Computed values

1. AlGa [R-3m], -1.5% (0001) biaxial strain: r2SCAN meta-GGA lattice constant a 2.886 Å, longest distance from Ga to its first shell of neighbours 2.886 Å
2. AgTaNbSb3 [I212121], on the lattice of CuTaNbSb3: DFT (PBEsol) density of states within about 0.4 eV of the Fermi level 0.511 states/eV per atom
3. Ti<sub>2</sub>Nb<sub>4</sub>Ni<sub>9</sub> [P-1]: r2SCAN meta-GGA formation energy -0.17 eV/atom
4. CaCd2S3 [C2/m]: PET-OMat-S (machine-learned potential) formation energy -1.05 eV/atom
5. Np [P4/nmm], +3% biaxial strain in the (001) plane, other dimensions held: r2SCAN meta-GGA computed band gap 0.00 eV [expt.: unstrained Np (β, P4/nmm): band gap 0 eV (metallic, no gap)]
6. In<sub>5</sub>AlP<sub>4</sub>As<sub>2</sub> [P3m1], +2% (11-20) biaxial strain: SevenNet-0+D3(BJ) (machine-learned potential) energy relative to the unstrained cell 6.327 meV/atom, mean in-plane stress, positive in tension 1.982 GPa
7. BaNa2SiS3Se [P1]: DFT (PBEsol) (remark: doubtful: it relaxed to a cell whose proportions differ from the given one's by over 8%) volume 24.2 Å³/atom
8. Y<sub>2</sub>ScInN<sub>4</sub> [C2]: DFT (PBEsol) formation energy -1.39 eV/atom
9. Ti<sub>4</sub>CrN<sub>4</sub> [I4/m], +1.2% (001) biaxial strain: HSE06 hybrid DFT computed band gap 0.00 eV
10. In<sub>5</sub>NSb<sub>4</sub> [Cmmm]: PET-OMAD-S (machine-learned potential) volume 24.6 Å³/atom
11. Hf<sub>4</sub>TeSe<sub>3</sub> [C2], -1.6% (010) biaxial strain: SCAN+rVV10 volume 19.6 Å³/atom
12. C14H20CuF12N2O2 [P2/c]: PBEsol+DMFT largest lasting moment of a d shell in the paramagnet 0.781 μB, largest instantaneous moment of a d shell 0.899 μB
13. KVN2 [Fd-3m]: DFT (PBEsol) electron effective mass 0.20 m_e
14. YNiIn [P-62m], +3% biaxial strain in the (10-10) plane, other dimensions held: r2SCAN meta-GGA mean distance to the nearest neighbour 2.834 Å, shortest distance from Y to its first shell of neighbours 2.965 Å, longest distance from Y to its first shell of neighbours 3.351 Å
15. TaCo<sub>2</sub> [Fd-3m], +0.75% (001) biaxial strain: r2SCAN meta-GGA (remark: doubtful) energy relative to the unstrained cell 1.450 meV/atom, mean in-plane stress, positive in tension 2.399 GPa
16. TiRuCu [I4mm]: r2SCAN meta-GGA density of states within about 0.2 eV of the Fermi level 0.851 states/eV per atom, mean Fermi velocity 2.502 10⁵ m/s, shear modulus (Hill average) 68.66 GPa, Young's modulus (Hill average) 183.8 GPa, elastic constant C11 278.0 GPa, elastic constant C12 163.5 GPa
17. MnBSi [P2<sub>1</sub>/m]: DFT (PBEsol) density of states within about 0.2 eV of the Fermi level 0.178 states/eV per atom
18. FeCoPtAu<sub>5</sub> [Pmm2]: r2SCAN meta-GGA (remark: doubtful: it includes the strain energy of another functional's geometry) formation energy 0.10 eV/atom
19. Cr<sub>3</sub>Ni [Pm-3n], +0.5% (001) biaxial strain: PET-OMat-S (machine-learned potential) volume 11.4 Å³/atom
20. Mg<sub>2</sub>ZnCdO<sub>4</sub> [P1], P1 site ordering: B1WC (remark: doubtful: it includes the strain energy of another functional's geometry) energy relative to the C2/m order 1.159 meV/atom
21. Rh<sub>8</sub>Al<sub>5</sub>Ga<sub>3</sub> [P1], 58% unlike-species pairs, P1 ordering: DFT-LDA computed band gap 0.00 eV
22. LuSiO [R-3m]: HSE06 hybrid DFT elastic Debye temperature 408.4 K
23. Au2CuIn4 [R-3m], on the lattice of Au2CuSn4: r2SCAN meta-GGA density of states within about 0.2 eV of the Fermi level 0.380 states/eV per atom
24. Na<sub>2</sub>VS<sub>2</sub>F [C2/m], at a pressure of 8 GPa: r2SCAN meta-GGA density of states within about 0.4 eV of the Fermi level 0.290 states/eV per atom, largest spin moment on one atom 1.542 μB